FSi–Si(CH₃) dimer structure (ε = +1%) by DFT (PBE) -> destabilization energy from strain and crowding 0.16 eV per dimer